Th2TiN4 [Cmce] was studied in DFT (r2SCAN), where its effective mass of electrons along the crystallographic a axis equals 0.19 mₑ, its effective mass of electrons along the crystallographic c axis equals 0.21 mₑ and its electron effective mass along the b axis equals 9.7 mₑ. Within r²SCAN+rVV10, NaLiBrCl [P6_3mc] is found to have an in-plane (ab) electron effective mass of 0.39 mₑ and an effective mass of electrons along the crystallographic c axis of 0.48 mₑ. Zn2TiON2 [Cmc2_1] was studied in DFT (r2SCAN), where its effective mass of electrons along the crystallographic c axis equals 0.78 mₑ, its effective mass of electrons along the crystallographic a axis equals 2.0 mₑ and its electron effective mass along the b axis equals 2.6 mₑ. Within r²SCAN+rVV10, AgIn3P2Se2 [P-4m2] is found to have an in-plane (ab) electron effective mass of 0.069 mₑ and an effective mass of electrons along the crystallographic c axis of 0.090 mₑ.